Q: What does ωB97X-D3(BJ) give for gaseous LaEt3⁻ (doublet, anion of: triethyllanthanum)?
A: The La-C distance (center to ligand) is 2.542 Å and the C-La-C angle is 111 degrees.